First-principles data

Crystal	Case	Method	Remark	Co-N bond length in the transition state (breaking bond) [Å]	Magnitude of the imaginary frequency at the transition state in the rigid-slab approximation [cm-1]	net adsorbate charge at the transition state from Bader analysis [e]	Zero-point energy contribution to the forward activation barrier [eV]
reaction Co(CO)₃(NO)* → Co(CO)₃* + NO* on Al/Co-terminated CoAl(110) precovered with 4.4 H per nm²	supercell area of 0.91 nm²	rev-vdW-DF2	the program warned about an electronic state	2.88	161	-2.05	-0.05